When TaSbO5 (I4mm) (at 2 GPa) is calculated with r²SCAN (remark: doubtful), the effective mass of electrons is 1.07 m_e. When Mg2PBr (R3m) is calculated with PBEsol, the effective mass of electrons is 0.16 m_e. We ran r²SCAN on LuVS4 (I4_1/amd, #141) (-2% uniaxial strain parallel to [110]) and found that its effective mass of electrons is 0.61 m_e. We ran PBE on CuMn2InTe4 (I-42m) and found that its effective mass of electrons is 0.69 m_e. We ran PBEsol on ordered SrHf0.5Ti0.5O3 (P4/mmm, #123) (+1% uniaxial strain parallel to [100]) and found that its effective mass of electrons is 0.63 m_e. We ran r²SCAN on Mg2Cd4S3Se3 (P3m1) and found that its effective mass of electrons is 0.18 m_e. When ScGaAl2N4 (P-42m) is calculated with GLLB-SC, the effective mass of electrons is 0.30 m_e. We ran SCAN on AlBNAs (R3m, #160) and found that its effective mass of electrons is 0.35 m_e. When Ge2Sc2Te5 (P-3m1, #164) is calculated with rev-vdW-DF2, the effective mass of electrons is 0.50 m_e. When K2PbSnCl6 (P4/mmm, #123) is calculated with PBE, the effective mass of electrons is 0.24 m_e. We ran mBJ on ordered Cd0.75Zn0.25S0.5Se0.5 (P3m1, #156) and found that its effective mass of electrons is 0.22 m_e. We ran PBEsol on ordered Mg0.5Zn0.5SiN2 (Pc, #7) (+2.4% uniaxial strain parallel to [010]) and found that its effective mass of electrons is 0.33 m_e. When half-Heusler ScNiSb (F-43m) is calculated with WC (remark: doubtful: the gap is so narrow that the bands may be inverted), the effective mass of electrons is 0.83 m_e. We ran PBE on SnGeS2 (R3m) and found that its effective mass of electrons is 0.22 m_e. We ran r²SCAN on YSc4InN6 (C2/m, #12) (biaxially strained by +1.6% in the (001) plane) (remark: doubtful) and found that its effective mass of electrons is 0.42 m_e. When CaSrSn2O6 (P4/mmm) (at 1.5 GPa) is calculated with AM05, the effective mass of electrons is 0.18 m_e.